crystal & symmetry & system & experiment & method & remark & result \\
\hline
WMoO$_6$ & No. 99 & neutral V$_\text{O}$ (next to 1 W), 32-atom supercell, elemental reference states & - & optB88-vdW & doubtful: it includes the strain energy of another functional's geometry & formation energy E$_f$ 3.41 eV \\
NiAs-type NiTe & P63/mmc & (11-20) surface, 4.0 Å film & - & DFT (PBEsol) & - & density of electronic states g(E) within roughly 0.2 eV on either side of the Fermi level 1.183 states/eV per atom \\
B$_2$Si$_{13}$Sn$_{15}$ & No. 1 & middle dopant pair & - & DFT (LDA) & doubtful: it includes the strain energy of another functional's geometry & pair interaction energy E$_{int}$ (negative values indicate attraction) 0.051 eV \\
PbCaH$_4$(100) surface & No. 31 & t$_{film}$ = 7.2 Å & - & PET-OMAD-S (machine-learned potential) & - & surface energy γ 0.34 J/m2 \\
bcc Fe & No. 229 & - & ordered moment 2.18 μB (for Fe, spin moment, 3d plus 4s, neutron diffraction) & DFT (r2SCAN) & - & density of electronic states g(E) within roughly 0.4 eV on either side of the Fermi level 0.766 states/eV per atom; DOS spin polarization near E$_F$ -64.43 %; maximum spin magnetic moment on a single atom 2.692 μ_B \\
HfTa4C5 & R-3m & Zr substituting for Hf, 1 in 4 & - & DFT (r2SCAN) & - & a-axis lattice constant 3.182 Å; c 38.91 Å; mean dopant–neighbour distance over the 6 closest atoms 2.308 Å; ΔV$_{atom}$/V$_{atom}$ 0.215 % \\
ZnGeO$_3$ & No. 8 & - & - & DFT (PBEsol) & - & cell volume per atom 10.9 Å^3/atom \\
Mo$_3$Al(010) surface & No. 71 & t$_{film}$ = 6.6 Å & - & r2SCAN+rVV10 & - & density of electronic states g(E) within roughly 0.2 eV on either side of the Fermi level 0.817 states/eV per atom \\
ZrTiC2 & P4/mmm & - & - & MACE-MPA-0 (machine-learned potential) & - & heat of formation -0.77 eV per atom \\
SrPbLa4O8 & Amm2 & - & - & DFT (r2SCAN) & - & cell volume per atom 17.7 Å^3/atom \\
GeBiSbTe2Se2 & - & sheet & - & DFT (PBEsol) & - & ionization potential (IP) 5.58 eV \\
PtNiSi & No. 119 & - & - & DFT (PBEsol) & - & frequency of the lowest Γ-point optical mode (negative values denote imaginary frequencies) 205.2 cm^-1 \\
Zn5S4Se & R3m & (11-20) surface, 5.8 Å film & - & PW91 & doubtful: it includes the strain energy of another functional's geometry & surface energy γ 0.51 J/m2 \\
Sn$_3$Si & No. 115 & - & - & GFN1-xTB (tight binding) & doubtful & cell volume per atom 20.4 Å^3/atom \\
famatinite (Cu$_3$SbS$_4$) & - & Pd$_\text{Cu}$ (site 1 of 2), site fraction 1/12 & - & DFT (r2SCAN) & - & a-axis lattice constant 5.368 Å; c 10.85 Å; mean dopant–neighbour distance over the 4 closest atoms 2.363 Å; ΔV$_{atom}$/V$_{atom}$ 0.919 % \\
Fe$_3$Co(010) surface & No. 71 & t$_{film}$ = 5.9 Å & - & DFT (r2SCAN) & doubtful: it includes the strain energy of another functional's geometry & surface energy γ 2.63 J/m2 \\
TaMoN(100) surface & No. 129 & t$_{film}$ = 4.6 Å & - & DFT (PBE) & - & density of electronic states g(E) within roughly 0.2 eV on either side of the Fermi level 0.724 states/eV per atom \\
delta′-NbN & No. 194 & S$_\text{N}$, site fraction 1/18 & - & DFT (PBE) & - & substitutional energy 3.08 eV \\
In4AlGaP6 & P1 & - & - & PBE+D4 & - & electron effective mass m* 0.09 m_0 \\
orthorhombic NiGe(001) surface & - & t$_{film}$ = 11.5 Å & - & DFT (PBE) & - & density of electronic states g(E) within roughly 0.2 eV on either side of the Fermi level 0.470 states/eV per atom \\
In$_2$GaAs$_3$ & No. 44 & - & - & DFT (PBE) & - & a-axis lattice constant 4.269 Å; unit-cell edge length b 12.81 Å; c 6.050 Å; density 5.261 g/cm3; mean NN distance 2.556 Å; shortest interatomic distance d$_{min}$ 2.492 Å \\
Rh$_3$AgCu$_4$ & No. 156 & Mn$_\text{Cu}$ (next to 6 Cu and 6 Rh), 6.25% Mn-doped & - & DFT (PBEsol) & doubtful & net μ$_{spin}$ per cell 3.637 μ_B; maximum spin magnetic moment on a single atom 3.315 μ_B \\
KIn$_2$Ga$_2$(100) surface & No. 139 & t$_{film}$ = 4.6 Å & - & PET-OMAD-S (machine-learned potential) & - & surface energy γ 0.48 J/m2 \\
BiSb & R3m & (11-20) surface, 6.7 Å film & - & WC & - & electron affinity χ 4.35 eV \\